## tetragonal Os3Ti2Sc in P4/mmm, (110)-oriented surface
DFT-PBEsol results
work function Φ: 4.5 eV

## La3TiBi5 in P63/mcm
DFT-r2SCAN results
incompressibility: 56 GPa

## zinc-blende beryllium oxide
an optimally tuned hybrid results
calculated electronic band gap: 10.5 eV
measured: BeO (adamantine): band gap = 10.5 eV (300 K)

## orthorhombic vanadium(II) fluoride in Pbca, temperature: 300
DFT-r2SCAN results
τ_4ph⁻¹/τ_tot⁻¹ for heat-carrying modes (r2SCAN-BTE, T = 300 K): 6.7 %
κ-weighted median phonon MFP (r2SCAN, BTE, 300 K): 24.1 nm

## MnNbBO5 in P-1
r²SCAN+U results
mean atomic volume: 11 Å^3/atom

## orthorhombic disilicon dinitride oxide in Cmc2_1
DD-RSH-CAM results
calculated Eg^dir − Eg (DD-RSH-CAM): 0.00 eV

## orthorhombic Ta5Ti4O in Immm
DFT-r2SCAN results
mean atomic volume: 16 Å^3/atom

## orthorhombic Bi2RbCs in P2_12_12_1, temperature: 300
Boltzmann equation in the hybrid HSE06 results
κl,avg (HSE06, T = 300 K): 0.19 W/mK
lowest principal lattice thermal conductivity (LTC) at room temperature from an HSE06 phonon BTE calculation: 0.14 W/mK
max-to-min anisotropy ratio of the phonon thermal conductivity at room temperature from HSE06 BTE calculations: 1.96
mean relative phonon linewidth at room temperature (BTE, HSE06): 5.71 %
fractional contribution of the wave-like channel to κph at room temperature (BTE, HSE06 force constants): 31.26 %